Calculations on PdAuBi8 (C222) with PET-OMat-S (machine-learned potential) yield a formation energy of -0.02 eV per atom. With r2SCAN meta-GGA, we obtain for Sr2ZrTiO6 (I4/m) (remark: doubtful: it includes the strain energy of another functional's geometry) a formation energy of -3.56 eV per atom. Calculations on D022 Al₃Mo with PET-MAD-S 1.6 (machine-learned potential) yield a formation energy of -0.32 eV per atom. Calculations on N₄W₃Zr (No. 156) with PET-OMat-S (machine-learned potential) yield a formation energy of -0.33 eV per atom. With r2SCAN meta-GGA, we obtain for Li2ScSbS4 (C2/m) a formation energy of -1.39 eV per atom. Calculations on GeN₈Si₄Zr (No. 6) with r2SCAN meta-GGA yield a formation energy of -1.05 eV per atom. Calculations on Hf₂N₅Ti₂V (No. 12) with LAK (remark: doubtful: it includes the strain energy of another functional's geometry) yield a formation energy of -1.68 eV per atom. Calculations on NbO₈Ti₃ (No. 12) with DFT (PBEsol) yield a formation energy of -3.02 eV per atom.